DFT results

formula & method & d$_{min}$ (film–substrate) [Å] & interface dipole Δ [eV] \\
\hline
ScSe (100) [Fm$\bar{3}$m] on Li$_{2}$O (111) [Fm$\bar{3}$m] & r²SCAN+rVV10 & 2.01 & 2.63 \\
SrMg (100) [Pm$\bar{3}$m] on MoO$_{3}$ (100) [Pnma] & r²SCAN+rVV10 & 1.91 & -3.68 \\
HfN (100) [Fm$\bar{3}$m] on MoS$_{2}$ (0001) [P6$_{3}$/mmc], lattice match 2 & r²SCAN+rVV10 & 2.70 & -2.62 \\
Sr$_{2}$Nb$_{5}$O$_{9}$ (001) [P4/mmm] on CaF$_{2}$ (110) [Fm$\bar{3}$m] & r²SCAN+rVV10 & 2.18 & 0.705 \\
Nb (110) [Im$\bar{3}$m] on ZnS (110) [F$\bar{4}$3m] & r²SCAN+rVV10 & 2.48 & 0.502 \\
Al (111) [Fm$\bar{3}$m] on Sr$_{2}$Si (010) [Pnma] & r²SCAN+rVV10 & 2.45 & 1.40 \\
NiTe$_{2}$ (0001) [P$\bar{3}$m1] on SrGa$_{2}$Te$_{4}$ (110) [Cccm], lattice match 2 & r²SCAN+rVV10 & 2.73 & -0.476 \\
Pd (100) [Fm$\bar{3}$m] on SrSnO$_{3}$ (010) [Pnma] & r²SCAN+rVV10 & 2.11 & 0.171 \\